At the the study of doping limits (r²SCAN+rVV10, against HSE06's band edges) level, Cu3Ga3Te4Se2 (space group C2) shows an E_CBM − E_pin for n-type doping of 0.69 eV and a p-type Fermi-level pinning energy above the valence-band maximum of -0.30 eV.

According to the study of doping limits (r²SCAN, against HSE06's band edges), CuIn2PS2 (space group I-4m2) has an E_CBM − E_pin for n-type doping of -0.40 eV and a p-type Fermi-level pinning energy above the valence-band maximum of 0.44 eV.

According to the study of doping limits (r²SCAN+rVV10, against HSE06's band edges), LiCu4Mg9BeAl5Te20 (space group I-4) has an E_CBM − E_pin for n-type doping of 1.43 eV, a p-type Fermi-level pinning energy above the valence-band maximum of 0.63 eV and a lower of the two doping limits, each measured into the gap from its band edge of 0.63 eV.

According to the study of doping limits (r²SCAN, against HSE06's band edges), CaAl2O4 (space group P21/c) has an E_CBM − E_pin for n-type doping of 0.07 eV and a p-type Fermi-level pinning energy above the valence-band maximum of 1.58 eV.

At the the study of doping limits (r²SCAN+rVV10, against HSE06's band edges) level, BaTeSe (space group Cc) shows an E_CBM − E_pin for n-type doping of 0.37 eV.

According to the study of doping limits (r²SCAN, against HSE06's band edges), KAsTe (space group R-3m) has an E_CBM − E_pin for n-type doping of -0.08 eV.

At the the study of doping limits (r²SCAN, against HSE06's band edges) level, Zn2BeO3 (space group Imm2) shows an E_CBM − E_pin for n-type doping of -0.80 eV and a p-type Fermi-level pinning energy above the valence-band maximum of 0.35 eV.

According to the study of doping limits (r²SCAN+rVV10, against HSE06's band edges), CaTe (space group P63/mmc) has an E_CBM − E_pin for n-type doping of -0.95 eV, a p-type Fermi-level pinning energy above the valence-band maximum of -0.67 eV and a larger of the n-type and p-type doping limits of -0.67 eV.